r2SCAN meta-GGA predicts that In2Al4P5Bi (space group P3m1) has an enthalpy of formation of -0.44 eV per atom.